| Compound | Space group | Theory | Result |
|---|---|---|---|
| K2CaZnBi2 | Ibam | r²SCAN+rVV10 | Vzz at the Bi nucleus -42.4 ×10²¹ V/m²; (Vxx − Vyy)/Vzz at the Bi site 0.40; absolute value of the nuclear quadrupole coupling constant of bismuth 433 MHz; frequency of the uppermost Bi NQR line 71.1 MHz |
| GaGe₃Rh₄ | R3, no. 146 | DFT-r2SCAN | Vzz at the Ga nucleus -6.32 ×10²¹ V/m²; (Vxx − Vyy)/Vzz at the Ga site 0.00; absolute value of the nuclear quadrupole coupling constant of gallium 26.1 MHz; frequency of the uppermost Ga NQR line 13.1 MHz; Vzz at the Ge nucleus -8.89 ×10²¹ V/m²; (Vxx − Vyy)/Vzz at the Ge site 0.20 |